Calculated properties

ZrPdAl in P6_3/mmc, #194
functional: GGA-PBEsol
wavenumber of the lowest-lying optical phonon at the Brillouin zone centre (negative if imaginary): 78.22 1/cm